First-principles data

GaInO4Zn in P2/m, pair made of a Sn substitutional on In and a Zn antisite on the Ga site (Sn_In–Zn_Ga), Ga and Zn ordered in rows, charge 0, on the In site with 6 O at 2.17 to 2.23 Å, atom: Zn with 5 O at 1.97 to 2.29 Å, part of the defect by r2SCAN ΔSCF (remark: such values missed their lab check, which had only other elements) -> core-level Zn 2p binding-energy shift (relative to the perfect crystal) -0.25 eV, initial-state part of the Zn 2p shift (relative to the perfect crystal) -0.26 eV, final-state (screening) part of the Zn 2p shift (relative to the perfect crystal) 0.01 eV
AlN, P substitutional on Al (P_Al), charge -1, spin 1/2, about Cs symmetry by DD-PBE0 on HSE06 geometries (remark: this charge is never the stable one) -> net spin on all the Al atoms 0.14 electrons, net spin on all the N atoms 0.36 electrons, net spin on all the P atoms 0.50 electrons
bare Cu(111) versus methylated amorphous SiO2 (a model of SiOCH), with 2.8 Si-CH3 and 1.4 OH per nm², initial uptake of HfCl4 after the inhibitor butylphosphonic acid (100 Pa; a layer with a one-molecule gap in each cell wherever it stays, which leaves SiOCH with none), precursor at 10 Pa by transition-state theory on r2SCAN+rVV10 (no better than guessing on published processes) (remark: this method missed its lab check on sticking probabilities; first steps on ideal surfaces, not a film's selectivity; one patch of a glass that a learned potential made; the slab may have a lower form; this approach missed its lab check on selectivity; uptake on Cu(111) is rough) -> log10 of the uptake rate on Cu(111) over that on SiOCH (150 °C) -9.1, log10 of the uptake rate on Cu(111) over that on SiOCH (250 °C) -7.5, log10 of the uptake rate on Cu(111) over that on SiOCH (350 °C) -6.3
Σ5 (310)[001] symmetric tilt grain boundary in bcc V by PBEsol + Landauer transport (remark: the same calculation in r2SCAN missed its lab check; its magnetic state is unsure) -> specific resistance of one spin channel alone (spin up) 1.04 fΩ m², specific resistance of one spin channel alone (spin down) 1.04 fΩ m²
bare Pt(111), reaction C5H14NSi* + H2 → SiMe3(NMe2) + H* at a full inhibitor layer of (dimethylamino)trimethylsilane (bound by SiMe3(NMe2) → SiC5H14N* + ½ H2; 1.8 per nm²), 1.67 nm² cell, gas at 10 Pa by transition-state theory on r2SCAN+rVV10 (remark: this method missed its lab check on layers' densities and losses) -> Arrhenius activation energy of the reaction from the adsorbed state (250 °C) 0.22 eV, log10 of the prefactor of the reaction from the adsorbed state in s⁻¹ (250 °C) 12.3, log10 of the rate constant of the reaction from the adsorbed state in s⁻¹ (250 °C) 10.2, log10 of the reverse rate constant in s⁻¹ (250 °C) 5.8, Arrhenius activation energy of desorption of the gaseous product (250 °C) 1.22 eV, log10 of the prefactor of desorption of the gaseous product in s⁻¹ (250 °C) 18.7
bare Mo(110), surface Mo atom (bonded to 10 Mo, and to F of the adsorbate; 0.1 Å above the adsorbate-free surface's top heavy atom; one of 3 alike) beside intact adsorbed SiF4, coverage 0.89 per nm² by r2SCAN ΔSCF on r2SCAN+rVV10 geometries (remark: its lab check passed, but had no case like this; at best metastable, as a reacted form is lower) -> core-level Mo 3d5/2 binding energy (from the Fermi level, calibrated to one measured line) 227.91 eV, core-level Mo 3d5/2 binding-energy shift (relative to the substrate's own line) 0.02 eV, initial-state part of the Mo 3d5/2 shift (relative to the substrate's own line) 0.15 eV, final-state (screening) part of the Mo 3d5/2 shift (relative to the substrate's own line) -0.13 eV
hydroxylated α-cristobalite SiO2(101) (single silanols, 4.9 OH/nm²), band of the O-H stretch of hydrogen-bonded OH bonded to Si (the lower in wavenumber of 2 such; one mode per cell) at the reacting site after the step O-H* + Hf(MeCp)2Me(OMe) → O-Hf(MeCp)2(OMe)* + CH4, 1.6 nm² cell by DFT (PBEsol) (remark: not checked against measurements; the product may have lower forms) -> infrared intensity (per cell, field normal to the surface) 1.6 km/mol
gas-phase ion-pair production with cation rearrangement (e⁻ + AlCl(NiPr2) → AlCl⁻ + NiPr2⁺ + e⁻) by ωB97M-V//ωB97X-D3(BJ) (remark: not checked against measurements) -> thermochemical threshold energy at 0 K 6.73 eV
hydroxylated m-ZrO2(-111), bridging OH coverage 4.5 nm⁻², butanal adsorbed, 1.33 nm² cell by transition-state theory on rev-vdW-DF2//r2SCAN+rVV10 (remark: not checked against measurements; includes a rearrangement of the surface) -> Arrhenius activation energy of molecular desorption (250 °C) 0.94 eV, log10 of the rate constant of molecular desorption in s⁻¹ (150 °C) 6.8, log10 of the rate constant of molecular desorption in s⁻¹ (250 °C) 8.9, log10 of the rate constant of molecular desorption in s⁻¹ (350 °C) 10.4, log10 of the rate constant of molecular desorption in s⁻¹ (450 °C) 11.4
bixbyite In2O3 in Ia-3, pair made of an Al substitutional on In and interstitial H (Al_In–H_i), charge +1, C1 symmetry by RPBE at r2SCAN's lattice -> bond length H-O (at the defect) 0.989 Å, distance H···O (to the nearest acceptor that the defect's H faces) 1.835 Å, mean distance from Al to 2 O neighbours (for the defect's Al) 1.925 Å
pair of neutral Si and V atoms in vacuum, lowest electronic state found, positive if the V end is positive by scalar-relativistic r2SCAN -> dipole moment (1 Å apart) 2.87 D, dipole moment (1.1 Å apart) 3.14 D, dipole moment (1.2 Å apart) 3.22 D, dipole moment (1.3 Å apart) 1.23 D, dipole moment (1.4 Å apart) 0.36 D, dipole moment (1.5 Å apart) 0.98 D
amorphous TiO2 with 4.1 OH per 100 Å² of surface, reaction [C6H5N]H* + Hf(NMe2)4 → [C6H5N]Hf(NMe2)3* + HNMe2 (Hf(NMe2)4 = tetrakis(dimethylamido)hafnium) at a full inhibitor layer of aniline (bound by aniline + OH* → C6H6N* + H2O; 2.7 per nm²), less one molecule per cell,, 1.46 nm² cell, gas at 10 Pa by transition-state theory on r2SCAN+rVV10 (remark: not checked against measurements; one patch of a glass that a learned potential made; with estimated vibrations) -> log10 of the net rate per site in s⁻¹, ignoring competing reactions (150 °C) -7.1, log10 of the net rate per site in s⁻¹, ignoring competing reactions (250 °C) -3.2, log10 of the net rate per site in s⁻¹, ignoring competing reactions (350 °C) -1.7
the reaction HN(CH3)2* → N(CH3)2* + H* on Si-terminated Mo5Si3(110) by rev-vdW-DF2 (remark: this method missed its lab check) -> activation barrier from the adsorbed reactant 0.82 eV, energy of the transition state relative to the gas-phase reactant -0.28 eV
amorphous In-Ga-Zn oxide (In:Ga:Zn = 10:1:1), O atom (bonded to 3 In and 1 Ga; 3.31 Å from the defect) at interstitial H (charge +1; as a hydroxyl; nearest metals In at 2.6 Å, In at 2.7 Å, In at 2.7 Å, Ga at 2.9 Å and In at 3.0 Å) by LAK on r2SCAN geometries (remark: such values missed their lab check; a learned potential made the glass; the sign means little, as η is near 1) -> quadrupole coupling C_Q of ¹⁷O -2.06 MHz
an adlayer of Cp on Ni/Si-terminated NiSi(010) (axes b < a < c), 1.73 nm² cell by RPBE//rev-vdW-DF2 (remark: not checked against measurements; at best metastable in rev-vdW-DF2) -> mean formation energy per adsorbate (4.6 per nm², against CH4(g) and H2(g)) 7.23 eV
Ru(chd) adsorbed on Al-terminated RuAl(100), chd: 1,3-cyclohexadiene by rev-vdW-DF2 -> net Bader charge on the adsorbate -1.52 e, work function change on adsorption (one adsorbate per 1.07 nm²) 0.10 eV, highest harmonic wavenumber of the adsorbate 3083 cm-1